First-principles data

MgAl₂O₄ spinel, point defect Mn_Al
functional: DD-RSH-CAM
remark: this charge state isn't settled
closest manganese–oxygen distance, charge state +4: 1.88 Å
magnitude of the Mn displacement from its lattice site for defect charge +4: 0.01 Å
closest manganese–oxygen distance, charge state +1: 1.88 Å
magnitude of the Mn displacement from its lattice site for defect charge +1: 0.00 Å
closest manganese–oxygen distance, charge state 0: 1.94 Å
magnitude of the Mn displacement from its lattice site for defect charge 0: 0.00 Å

α-TeO₂, point defect Mn_Te
functional: r²SCAN
closest manganese–oxygen distance, charge state -1: 1.85 Å
magnitude of the Mn displacement from its lattice site for defect charge -1: 0.49 Å
closest manganese–oxygen distance, charge state -2: 2.01 Å
magnitude of the Mn displacement from its lattice site for defect charge -2: 0.18 Å

rutile GeO₂, point defect Mn_Ge
functional: HSE06
closest manganese–oxygen distance, charge state 0: 1.88 Å
magnitude of the Mn displacement from its lattice site for defect charge 0: 0.00 Å
closest manganese–oxygen distance, charge state -1: 1.92 Å
magnitude of the Mn displacement from its lattice site for defect charge -1: 0.00 Å